At the r²SCAN level, TaNb2Sn (P42/mmc) shows a ħΩ_p of 3.6 eV, a Fermi-surface rms of the electron group velocity of 0.28 ×10⁶ m/s, a logarithmic average phonon frequency ω_log of 12 meV, an Allen–Dynes root-mean-square phonon frequency ω2 of 15 meV, a λ⟨ω²⟩ of 330 meV² and a phonon energy at 50% of the integrated e-ph coupling strength λ of 13 meV.
At the PBEsol+SOC level, SrYSn6 (P4/mmm) shows a ħΩ_p of 5.9 eV, a Fermi-surface rms of the electron group velocity of 0.86 ×10⁶ m/s, a logarithmic average phonon frequency ω_log of 8.6 meV, an Allen–Dynes root-mean-square phonon frequency ω2 of 10 meV, a λ⟨ω²⟩ of 74 meV² and a phonon energy at 50% of the integrated e-ph coupling strength λ of 8.5 meV.
According to r²SCAN, Sr2PdAuAs2 (P-6m2) has a ħω_p,a of 4.4 eV and an ωp (E ∥ c) of 0.23 eV.
At the PBEsol+SOC level, Sc3RuPt2Ga3 (P-62m) shows a ħω_p,a of 2.9 eV and an ωp (E ∥ c) of 2.4 eV.
According to PBEsol+SOC, Ca2Au6Ge3 (P-62m) has a ħω_p,a of 2.5 eV and an ωp (E ∥ c) of 4.8 eV.
At the r²SCAN level, TbCuSb2 (P4/nmm) shows a ħΩ_p of 5.1 eV, a Fermi-surface rms of the electron group velocity of 0.87 ×10⁶ m/s, a Fermi-level density of states g(EF) summed over spin of 0.31 per eV per atom, a λe-ph of 0.42, a transport EPC parameter of 0.48 and an energy below which phonons contribute 50% of the transport coupling constant λtr of 12 meV.
According to GGA-PBEsol, face-centered cubic nickel has an ωp for majority-spin electrons of 5.1 eV, a N(EF) for majority spin of 0.17 per eV per atom, a λep for majority-spin carriers of 0.053, a λtr (majority spin) of 0.052, a minority-spin plasma energy of 5.2 eV and a minority-spin density of states at the Fermi level of 1.44 per eV per atom.
According to r²SCAN, MoRh2Zn (P4/mmm) has a ħω_p,a of 6.6 eV and an ωp (E ∥ c) of 6.3 eV.